MgC2 [P4_2/mnm], rhenium atom occupying a magnesium lattice site, 1 out of 16 by PBEsol (remark: doubtful) → calculated maximum gap around the Fermi energy 0.746 eV
CaScGa [P4/nmm] by r2SCAN+SOC (remark: doubtful: the average over energy may be far from the value at the Fermi level itself, and can even change the other way) → DOS within ~0.4 eV of EF 0.539 states/eV per atom
Ga6N3P2As [Pm], neutral P vacancy (site 1 of 2), 24-atom cell by HSE06 → DOS within ~0.4 eV of EF 0.095 states/eV per atom
H4NI [P4/nmm] by PET-OMat-S+D3(BJ) (machine-learned potential) → average volume per atom 13.0 Å³/atom
CsNaTlBi [R3m], neutral sodium self-interstitial, 32-atom cell, chemical potentials of the pure elements by HSE06 (remark: doubtful: it includes the strain energy of another functional's geometry) → ΔEf 0.52 eV
ZnWO4 [P2_1/c], (001) surface, 10.3-Å-thick slab by HSE06 → calculated energy gap 3.88 eV
Sc4Bi2O [I4/mmm] by r²SCAN (remark: doubtful: it relaxed to a cell whose proportions differ from the given one's by over 8%) → DOS within ~0.2 eV of EF 0.537 states/eV per atom, GH 39.64 GPa, polycrystalline Young's modulus (Hill) 102.0 GPa, c11 180.0 GPa, c12 57.43 GPa, c13 58.09 GPa
Rh2Co, (0001) slab, film thickness ~13 Å, {111}-oriented with respect to the parent cubic axes by LDA → work function 5.60 eV
Cs2KCr3Te6 [C2/m] by WC → largest local spin magnetic moment μ_spin 2.945 Bohr magnetons
LaZnPS [R-3m], (11-20) surface, 6.5-Å-thick slab by HISS → calculated lowest direct band-gap energy E_dir 2.202 eV
HfZrMoZn [P4mm], (110) surface, 11.9-Å-thick slab by r2SCAN+SOC → calculated energy gap 0.00 eV
RhPtAl2 [Cmmm] by LAK → DOS within ~0.4 eV of EF 0.291 states/eV per atom